According to PBE+D3, a (11-20)-oriented Al₃PAs₂ surface (space group #156) (8.0 Å thick) has an electron affinity of 4.1 eV.
According to r2SCAN meta-GGA, a (010)-oriented ordered Sn₀.₅Si₀.₅O₂ surface (space group #65) (12.9 Å thick) has an electron affinity of 5.4 eV.